Calculated properties

With ωB97M-V/SMD//B3LYP-D4 with 12 explicit outer waters plus a DLPNO-CCSD(T) correction found without them, we obtain for the aqueous half-reaction [SeO4]²⁻ + 2 H⁺ + 2 e⁻ ⇌ [SeO3]²⁻ + H2O (remark: the method's mean absolute error on like measurements is 0.09 V) a standard reduction potential vs SHE of 0.81 V.
With LC-ωPBE-D3(BJ)/SMD//B3LYP-D4 with no outer waters and a literature proton hydration energy, we obtain for the aqueous half-reaction [VF(H2O)5]²⁺ + e⁻ ⇌ [VF(H2O)5]⁺ (remark: the same calculation in ωB97M-V/SMD missed its lab check; the method's mean absolute error on like measurements is 0.44 V) a standard reduction potential vs SHE of -0.09 V.
Calculations on the half-cell reaction [Co(OH)2(H2O)4]⁺ + H⁺ + e⁻ → [Co(OH)(H2O)5]⁺ in water with PBE0-D3(BJ)/SMD//B3LYP-D4 with 12 explicit outer waters (remark: the method's mean absolute error on like measurements is 0.19 V) yield a standard reduction potential vs SHE of 1.99 V.
Calculations on the aqueous half-reaction [Cu(H2O)6]²⁺ + e⁻ ⇌ [Cu(H2O)4]⁺ + 2 H2O with LC-ωPBE-D3(BJ)/SMD//B3LYP-D4 with no outer waters and a literature proton hydration energy (remark: the same calculation in ωB97M-V/SMD missed its lab check; the method's mean absolute error on like measurements is 0.44 V) yield a standard reduction potential vs SHE of 0.81 V.